DFT results

Crystal & System & Method & Remark & Result \\
\hline
a-Si3N4 surface model with 4.3 NH2 sites and 4.3 NH sites per nm² & etch step (*N)3Si(NH2) + HF(g) + H2O(g) → (*N)2SiF(NH2) + *NH + H2O(g) (HF breaking the Si-N back bond, with H2O as the proton's relay), four-coordinate Si site, Si-N = 1.73/1.73/1.79/1.79 Å in the initial state, 1.79 Å bond dissociates, 1.16 nm² periodic cell & rev-vdW-DF2//r²SCAN+rVV10 & r2SCAN+rVV10 missed its lab check on barriers; a higher saddle may lie on the way; a lower path may exist; its edge-sharing tetrahedra may be unusually reactive; one patch of a glass that a learned potential made; one site of one small amorphous model; the surface is metastable, as it has a lower form & activation barrier (from the adsorbed state) 1.25 eV; transition-state energy (relative to the separated reactants) -0.43 eV; reverse barrier (from the adsorbed products) 0.51 eV \\
TiN(100) (clean surface) & reaction Et2S → C4H9S* + H* (by C-H scission, with the H going to the surface's N; Et2S = diethyl sulfide), lateral cell area: 1.16 nm² & rev-vdW-DF2//r²SCAN+rVV10 & r2SCAN+rVV10 missed its lab check on barriers & activation barrier (from the adsorbed state) 1.24 eV; transition-state energy (relative to the separated reactants) 0.30 eV \\
H-covered Ge(110) & reaction AsH3(g) + H* → AsH2* + H2(g) (exchange with a surface group; the two bonds swap partners) at a surface Ge atom, 1.36 nm² cell & rev-vdW-DF2//r²SCAN+rVV10 & not checked against measurements & activation barrier (from the adsorbed state) 1.67 eV; transition-state energy (relative to the separated reactants) 1.53 eV; reverse barrier (from the adsorbed products) 2.09 eV; overall barrier (largest rise from any state to a later one, desorption included) 1.67 eV \\
Si27C18O45H54 model of organosilicate glass (SiCOH) with a methyl-to-silicon ratio of 2:3 & reaction Si-CH3 + CH3OH → Si-OCH3 + CH4 of one molecule with one Si-CH3 bond, bond with the minimum transition-state energy among those sampled & PBE0-D3(BJ) on r²SCAN+rVV10 geometries & barely checked against measurements; the glass is a bond-switching model; probably about 0.2 eV too low, to judge by coupled cluster on molecules & activation barrier (from the molecule's lowest state beside the bond) 2.07 eV \\
H-terminated Si(100)-(2×1) (one H per dimer atom) & etch step (*Si)2(*SiH)SiF + HF(g) → (*Si)(*SiH)SiF2 + *SiH (HF breaking the Si-Si back bond; biaxially strained by +2%), periodic slab with a lateral area of 1.23 nm² & rev-vdW-DF2//r²SCAN+rVV10 & r2SCAN+rVV10 missed its lab check on barriers & activation barrier (from the adsorbed state) 1.47 eV; transition-state energy (relative to the separated reactants) 1.10 eV; reverse barrier 1.91 eV \\
α-cristobalite SiO2(101) with single silanols (one OH per surface Si) at 4.9 per nm² & reaction O-Zr(C5H5)(NMe2)2* + H2O + H2O → O-Zr(C5H5)(NMe2)(OH)* + HNMe2 + H2O (co-reactant's ligand exchange; following O-H* + ZrCp(NMe2)3 → O-Zr(C5H5)(NMe2)2* + HNMe2; the grafted Zr is bonded to one O of the surface), 1.63 nm² slab cell & HSE06-D3(BJ)//r²SCAN+rVV10 & r2SCAN+rVV10 missed its lab check on barriers; a higher saddle may lie on the way & activation barrier (from the adsorbed state) 0.85 eV; transition-state energy (relative to the separated reactants) -0.48 eV; reverse barrier (from the adsorbed products) 0.87 eV; overall barrier (largest rise from any state to a later one, desorption included) 0.88 eV \\
(100) surface of HfF4 & ligand transfer F* + BCl3 → Cl* + BFCl2, which hands Cl to a top Hf atom (originally bonded to 6 F), lateral cell area of 1.52 nm² & r²SCAN+rVV10 & this method missed its lab check on barriers & activation barrier (from the adsorbed state) 0.29 eV; transition-state energy (relative to the separated reactants) -0.31 eV; reverse barrier (from the adsorbed products) 0.33 eV; overall barrier (largest rise from any state to a later one, desorption included) 0.29 eV \\
hydroxylated anatase TiO2(001), with 4.7 terminal OH per nm² & reaction O-H* + (O)2Ti(OiPr)2* → (O)3Ti(OiPr)* + iPrOH (later ligand exchange; following O-H* + Ti(OiPr)4 → O-Ti(OiPr)3* + iPrOH and then O-H* + O-Ti(OiPr)3* → (O)2Ti(OiPr)2* + iPrOH; the grafted Ti is bonded to two O of the surface), 1.28 nm² cell & r²SCAN+rVV10 & this method missed its lab check on barriers; may be largely strain & activation barrier 0.42 eV; reverse barrier (from the adsorbed products) 0.13 eV; overall barrier (largest rise from any state to a later one, desorption included) 1.06 eV \\
O-precovered Ru(0001) (θ = 0.25 ML, hcp hollows, 2×2 structure) & reaction Ru(dmbd)(CO)3 → Ru(dmbd)(CO)2* + CO* (Ru(dmbd)(CO)3 = tricarbonyl(2,3-dimethylbutadiene)ruthenium), lateral cell area: 1.01 nm² & optB88-vdW//r²SCAN+rVV10 & r2SCAN+rVV10 missed its lab check on barriers & activation barrier (from the adsorbed state) 0.28 eV; transition-state energy (relative to the separated reactants) -2.54 eV \\
fluorinated β-Ga2O3 (010) surface with an F coverage of 11.6 nm⁻² & ligand transfer F* + HBr → Br* + HF, which hands Br to a top Ga atom (originally bonded to 3 F and 2 O), lateral cell area of 1.37 nm² & rev-vdW-DF2//r²SCAN+rVV10 & r2SCAN+rVV10 missed its lab check on barriers; the barrier may be largely the molecule's release from another site; the surface is metastable, as it has a lower form & activation barrier (from the adsorbed state) 0.12 eV; transition-state energy (relative to the separated reactants) -0.48 eV; reverse barrier (from the adsorbed products) 0.95 eV; overall barrier (largest rise from any state to a later one, desorption included) 0.84 eV \\
hydroxylated monoclinic ZrO2(-111), with 4.5 bridging OH per nm² & reaction O-H* + HfCpCl3 → O-HfCl3* + CpH (HfCpCl3 = trichloro(cyclopentadienyl)hafnium), 1.33 nm² cell & ωB97M-V//r²SCAN+rVV10 & r2SCAN+rVV10 missed its lab check on barriers; a higher saddle may lie on the way; includes a rearrangement of the surface & activation barrier (from the adsorbed state) 1.39 eV \\
GaN(10-10), with one NH2 on each top Ga and one H on each top N & reaction N-GaMe2* + NH3 → N-GaMe(NH2)* + CH4 (co-reactant's ligand exchange; following N-H* + GaMe3 → N-GaMe2* + CH4; the grafted Ga is bonded to one N and one NH2 of the surface), 0.99 nm² cell & RPBE//r²SCAN+rVV10 & r2SCAN+rVV10 missed its lab check on barriers & activation barrier (from the adsorbed state) 2.03 eV; transition-state energy (relative to the separated reactants) 1.95 eV; reverse barrier (from the adsorbed products) 2.31 eV \\
pristine Cu(111) & reaction Hhfac → C5HF6O2* + H* (by C-H scission; Hhfac = hexafluoroacetylacetone (enol)), lateral cell area: 0.88 nm² & optB88-vdW//r²SCAN+rVV10 & r2SCAN+rVV10 missed its lab check on barriers & activation barrier (from the adsorbed state) 1.34 eV; transition-state energy (relative to the separated reactants) 1.08 eV \\
otherwise clean InP(001)-2×4 with mixed dimers & reaction AsH3(g) + CH3* → AsH2* + CH4(g) (exchange with a surface group; the molecule's H atom bonds to the surface group's C atom, and the rest of the molecule stays on the surface) at a surface In atom, a neighbouring P bears H, 2.77 nm² cell & rev-vdW-DF2//r²SCAN+rVV10 & not checked against measurements & activation barrier (from the adsorbed state) 1.26 eV; transition-state energy (relative to the separated reactants) 1.03 eV; reverse barrier (from the adsorbed products) 2.14 eV; overall barrier (largest rise from any state to a later one, desorption included) 1.26 eV \\
bare C54-TiSi2(001) & reaction butanal → C4H7O* + H* (by C-H scission), 1.57 nm² cell & RPBE//r²SCAN+rVV10 & r2SCAN+rVV10 missed its lab check on barriers; other bonds change too; the adsorbed molecule has a nearly broken bond; the slab has a lower form & activation barrier (from the adsorbed state) 0.85 eV \\
pristine Mo(110) & reaction AlEt3 → C6H14Al* + H* (by C-H scission; AlEt3 = triethylaluminium), lateral cell area: 1.12 nm² & r²SCAN+rVV10 & this method missed its lab check on barriers; a lower path may exist & activation barrier (from the adsorbed state) 0.43 eV; transition-state energy (relative to the separated reactants) -2.17 eV \\